formula & space group & case & theory & remark & substitution energy [eV] \\
\hline
SrAl$_{2}$Si$_{2}$ & P-3m1, trigonal & cadmium-for-aluminum substitution (CdAl), 1 in 12 & PET-OMat-S (machine-learned potential) & - & 0.61 \\
ZnNi$_{2}$O$_{4}$ & I4$_{1}$/a, tetragonal & indium-for-zinc substitution (InZn), 1 in 4 & DFT (PBEsol) & - & 0.17 \\
IrAl2 & P4/mmm & Zn substituting for Al, 1 in 16 & DFT (PBE) & - & 0.32 \\
VAsO$_{5}$ & Pmn2$_{1}$, orthorhombic & phosphorus-for-arsenic substitution (P$_{\mathrm{As}}$), 1 in 4 & DFT-LDA & - & -3.32 \\
InGaN2 & Cm & Sn substituting for Ga (site 2 of 3), 1 in 9 & DFT (PBEsol) & - & 1.55 \\
4H-SiC & - & gallium-for-silicon substitution (GaSi) (site 2 of 2), 1 in 16 & PBE+D3(BJ) & doubtful: it includes the strain energy of another functional's geometry & 2.65 \\
ordered NbS$_{0.5}$Se$_{1.5}$ & P3m1, trigonal & arsenic-for-sulfur substitution (AsS), 1 in 4 & optB88-vdW & doubtful: it includes the strain energy of another functional's geometry & 2.02 \\
ordered In$_{0.25}$Ga$_{0.25}$Al$_{0.5}$P & R3m, #160 & cadmium dopant on an aluminum site (site 1 of 2), on 1 of 8 sublattice sites & DFT (PBEsol) & - & 1.76 \\
YAgF$_{4}$ & R-3m, rhombohedral & lead-for-yttrium substitution (PbY), 1 in 4 & PET-OMat-S (machine-learned potential) & - & 7.77 \\
ordered In$_{0.25}$Ga$_{0.75}$N & P3m1, trigonal & cadmium-for-gallium substitution (CdGa) (site 1 of 3), 1 in 12 & PET-OMat-S (machine-learned potential) & - & 3.06 \\
Al$_{2}$GaB$_{3}$N$_{3}$P$_{3}$ & P-62m, hexagonal & lead-for-aluminum substitution (PbAl), 1 in 6 & PBE+D3(BJ) & - & 4.17 \\
NiAl$_{3}$ & Cmmm, orthorhombic & cadmium-for-aluminum substitution (CdAl) (next to 10 Al and 2 Ni), 1 in 24 & DFT (PBEsol) & - & 0.93 \\
perovskite BaSnO$_{3}$ & - & potassium-for-barium substitution (KBa), 1 in 8 & SevenNet-0 (machine-learned potential) & - & 3.77 \\
Th$_{2}$Sn$_{3}$Bi$_{3}$ & R-3m, rhombohedral & lead-for-tin substitution (PbSn), 1 in 12 & r2SCAN+SOC & doubtful: it includes the strain energy of another functional's geometry & 0.01 \\
SiGe7 & Amm2 & Al substituting for Ge (site 4 of 5), 1 in 28 & DFT (PBEsol) & - & 0.30 \\
TaSi4C5 & P3m1 & B substituting for C (site 3 of 5), 1 in 20 & DFT (PBEsol) & - & 1.09 \\
Pb4SSe3 & R-3m & Bi substituting for Se (site 1 of 2), 1 in 12 & DFT-LDA & - & 1.84 \\
NaAgSc2Te2Se2 & P4/mmm & Mg substituting for Ag, 1 in 4 & DFT-LDA & doubtful: it includes the strain energy of another functional's geometry & -1.66 \\
Ga$_{2}$AlAsSb$_{2}$ & Imm2, orthorhombic & tin-for-aluminum substitution (SnAl), 1 in 5 & PET-OMat-S (machine-learned potential) & - & 0.79 \\
RbBr & Immm, orthorhombic & barium-for-rubidium substitution (BaRb), under +3% of biaxial strain in the (110) plane, 1 in 16 & DFT-LDA & doubtful: it includes the strain energy of another functional's geometry & 0.41 \\
VTaNbC$_{3}$ & P3m1, trigonal & zirconium-for-niobium substitution (Zr$_{\mathrm{Nb}}$), 1 in 4 & PET-OMAD-S (machine-learned potential) & - & -0.78 \\
MgAl & R-3m, rhombohedral & indium-for-aluminum substitution (InAl), 1 in 16 & optB88-vdW & doubtful: it includes the strain energy of another functional's geometry & -0.02 \\
Sr2ZrTiO6 & I4/m & N substituting for O (6-fold site), 1 in 24 & DFT (PBEsol) & - & 5.46 \\
Mo$_{2}$WS$_{5}$Se & P3m1, trigonal & vanadium-for-tungsten substitution, 1 in 4 & PBE+D3(BJ) & - & -0.22 \\